{"compound": "Ca4PtAu", "space_group": "No. 15", "method": "r²SCAN", "absorption of a small sphere in water (400 to 700 nm) [μm²/μm³]": 51, "absorption of a small sphere in water (700 to 1350 nm) [μm²/μm³]": 5.8}